crystal  system  functional  remark  result
a-InGaZnO4 (low density, 4.75 g/cc)  O atom (neighbours In at 2.06 Å (which has 5 O), In at 2.09 Å (5 O), In at 2.13 Å (6 O)), no defects, quench no. 3, restructured to lower energy, spectral broadening 1 eV, energy calibration based on the experimental peak position of ZnO  r2SCAN with a full core hole  not checked against measurements; a learned potential made the glass  peak cross-section of the O K-edge absorption (1st of 3 peaks) 0.96 Mb; peak cross-section of the O K-edge absorption (2nd of 3 peaks) 0.55 Mb; peak cross-section of the O K-edge absorption (3rd of 3 peaks) 0.71 Mb
amorphous indium gallium zinc oxide with an atomic ratio of In:Ga:Zn = 1:4:1  O atom (neighbours Ga at 1.89 Å (which has 4 O), In at 2.11 Å (5 O), Ga at 2.16 Å (5 O), In at 2.21 Å (6 O)), quenched structure 2, no defects, broadening of 1 eV, energy axis shifted so the ZnO peak matches experiment  r2SCAN with a full core hole  not checked against measurements; a learned potential made the glass  peak cross-section of the O K-edge absorption (1st of 4 peaks) 1.03 Mb; peak cross-section of the O K-edge absorption (2nd of 4 peaks) 1.08 Mb; peak cross-section of the O K-edge absorption (3rd of 4 peaks) 0.68 Mb; peak cross-section of the O K-edge absorption (4th of 4 peaks) 0.39 Mb
amorphous Ga-Zn-O with Ga:Zn = 1:2  O atom (neighbours Ga at 1.84 Å (which has 4 O), Zn at 2.03 Å (5 O), Zn at 2.04 Å (5 O), Zn at 2.04 Å (4 O)), quenched structure 1, no defects, broadening of 1 eV, energy axis shifted so the ZnO peak matches experiment  LAK with a full core hole on r2SCAN geometries  not checked against measurements; a learned potential made the glass  peak cross-section of the O K-edge absorption (1st of 2 peaks) 1.01 Mb; peak cross-section of the O K-edge absorption (2nd of 2 peaks) 0.59 Mb
amorphous In-Zn-O with In:Zn = 1:2  O atom (neighbours Zn at 1.91 Å (which has 4 O), In at 2.09 Å (6 O), In at 2.10 Å (6 O)), quenched structure 5, no defects, broadening of 1 eV, energy axis shifted so the ZnO peak matches experiment  LAK with a full core hole on r2SCAN geometries  not checked against measurements; a learned potential made the glass  peak cross-section of the O K-edge absorption (1st of 2 peaks) 0.88 Mb; peak cross-section of the O K-edge absorption (2nd of 2 peaks) 0.84 Mb